DFT results

- monoclinic HfO2 (space group #14), substitutional C on the O site neighboring substitutional La on the Hf site (C_O–La_Hf): DFT-r2SCAN binding energy (positive if they attract) (C_O(+4) + La_Hf(-1) → C_O–La_Hf(+3)) 1.81 eV, binding energy (positive if they attract) (C_O(+3) + La_Hf(-1) → C_O–La_Hf(+2)) 1.35 eV, binding energy (positive if they attract) (C_O(+1) + La_Hf(-1) → C_O–La_Hf(0)) 0.96 eV, binding energy (positive if they attract) (C_O(0) + La_Hf(-1) → C_O–La_Hf(-1)) 0.77 eV, binding energy (positive if they attract) (C_O(-1) + La_Hf(-1) → C_O–La_Hf(-2)) -0.01 eV, binding energy (positive if they attract) (C_O(-2) + La_Hf(-1) → C_O–La_Hf(-3)) -0.88 eV